Calculated properties

When SrAl₂Se₄ in P4/nbm, no. 125 is calculated with MACE-MPA-0+D3(BJ) (machine-learned potential), the volume is 26.1 Å³ per atom.
We ran rVV10 on CdNSe2S in P-1 and found that its volume is 21.0 Å³ per atom.